| crystal | symmetry | functional | remark | top zone-centre optical mode [cm^-1] |
|---|---|---|---|---|
| Ta7Mo | I4/mmm | PBEsol | without LO-TO splitting | 196 |